DFT-PBEsol gives the band of the bend of SiH bonded to three Si (2 modes per cell) at the reacting site after the step GeH4(g) → GeH3* + H* (at neighbouring atoms of two dimers in one row (bare Si and bare Ge)) on clean Si(001)-2×1 (2.4 nm² cell) (remark: the product may have lower forms) a harmonic wavenumber (intensity-weighted mean) of 587 cm-1.

r2SCAN+rVV10 gives a gain peak (mostly the O-H stretch of hydrogen-bonded OH bonded to Si) in the infrared difference spectrum (after less before, reacting groups only, field normal to the surface, 20 cm-1 line width) of the step O-HfCl3* + NH3 → O-HfCl2(NH2)* + HCl (earlier: HfCl4 binds at O-H and loses Cl as HCl) on Q³ α-cristobalite SiO2(101) surface (4.9 SiOH nm⁻²) (1.6 nm² cell) (remark: such values missed their lab check in r2SCAN+rVV10; the product may have lower forms) a harmonic wavenumber of 3100 cm-1.